Computed values

MACE-MPA-0 (machine-learned potential) predicts that MoCoAl in P31m, no. 157 has a formation energy of 0.0 eV per atom.
GGA-PBE predicts that ScGa2AlO6 in R-3 (R-3 order with 100% unlike pairs) (remark: doubtful) has an orientationally averaged effective hole mass (harmonic average) of 1.972 mₑ.